Calculated properties

the binding of H₃SiO₄⁻ to [Fe(H₃SiO₄)(H₂O)₅]⁺ in water to form [Fe(H₃SiO₄)₂(H₂O)₄] and H₂O (ligand, in any protonation state: silicate) was studied in ωB97M-V/C-PCM//B3LYP-D4 with no outer waters (remark: the same calculation in ωB97M-V/SMD missed its lab check), where its log K for binding at 25 °C equals 10.4.